Simulation summary

We ran r²SCAN on Ba2AuZn (P4/mmm) and found that its imaginary part of the interband dielectric function at 3 eV is 3.4 and its imaginary part of the interband dielectric function at 5 eV is 4.1. We ran r²SCAN on Sn2Al2PdIrY3 (Amm2, orthorhombic) and found that its imaginary part of the interband dielectric function at 0.5 eV is 32, its imaginary part of the interband dielectric function at 0.75 eV is 28, its imaginary part of the interband dielectric function at 1 eV is 30, its imaginary part of the interband dielectric function at 1.25 eV is 22, its imaginary part of the interband dielectric function at 1.5 eV is 17 and its imaginary part of the interband dielectric function at 2 eV is 16. When intermetallic YIrZn (P-62m, hexagonal) is calculated with r²SCAN, the imaginary part of the interband dielectric function at 3 eV is 15 and the imaginary part of the interband dielectric function at 5 eV is 6.6. When intermetallic RhPt2Al3 (P4/mmm, tetragonal) is calculated with r²SCAN, the imaginary part of the interband dielectric function at 3 eV is 9.4 and the imaginary part of the interband dielectric function at 5 eV is 6.8.